compound  symmetry  case  method  result
W2Ta3Ni  P4/mmm  -  DFT-PBEsol  mean density of states in a window of roughly ±0.2 eV centred on EF 0.935 states/eV per atom; shear modulus (VRH average) 86.92 GPa; Young's modulus E in the Hill approximation 233.1 GPa; νH 0.341; aggregate compressional wave velocity VP 4.598 km s⁻¹; polycrystalline transverse sound velocity 2.259 km s⁻¹
Ba3ScTi2O9  P-3m1  using the Ba3ScMn2O9 cell parameters  TM  mean density of states in a window of roughly ±0.4 eV centred on EF 0.552 states/eV per atom
LaBiO4  C2/c  -0.5% uniaxial strain along [010]  DFT-PBEsol  calculated E_gap 0.91 eV
Hf4MoN4  I4/m  using the Hf4ZrN4 cell parameters  rVV10  mean density of states in a window of roughly ±0.2 eV centred on EF 0.293 states/eV per atom